| Crystal | Symmetry | System | Theory | Remark | Result |
|---|---|---|---|---|---|
| PtTeSe₄ | - | neutral vacancy on the Se sublattice (V_Se) (next to 1 Pt and 2 Te) in a sheet, cell size N_atoms = 36 | HSEsol | - | E_vac − E_VBM 5.6 eV |
| BaH₂SiP₄O₁₄ | P1̄ | Ge dopant on a P site (Ge_P) (site 2 of 2), 1 of 8 replaced | r2SCAN+rVV10 | - | calculated largest energy gap near the Fermi level 5.245 eV; calculated E_gap (HOMO-LUMO) 0.659 eV |
| TiV4W | F-43m | Ta substituting for V, 1 in 16 | mBEEF | doubtful: it includes the strain energy of another functional's geometry | substitution energy 0.4 eV |
| rhombohedral NiLaO₃ | - | Br dopant on an O site (Br_O), 1 of 24 replaced | HSE06 | - | spin polarisation near the Fermi level 100 %; net μ_spin per cell 9 μ_B |
| CuIr₄(101) surface | I4/m | 9.6-Å-thick slab | HSEsol | - | density of states N(E) averaged over approximately EF ± 0.2 eV 0.566 states/eV per atom |
| Zr2Ir6B | Fm-3m | (111) surface, 13.9 Å film | HSE06 | - | density of states N(E) averaged over approximately EF ± 0.2 eV 0.337 states/eV per atom |
| NiPd₃Co₂Fe₆ | P4mm | Cr dopant on a Fe site (Cr_Fe) (site 3 of 6), x_Cr = 16.7% | LDA | - | density of states N(E) averaged over approximately EF ± 0.4 eV 1.103 states/eV per atom; spin polarisation near the Fermi level -28.79 %; net μ_spin per cell 16.99 μ_B; maximum local spin moment 2.690 μ_B |
| RuCo3Ge3Si | R3 | neutral Ge-on-Ru antisite, 32-atom cell, from the pure elements | SevenNet-0 (machine-learned potential) | - | energy of formation 2.1 eV |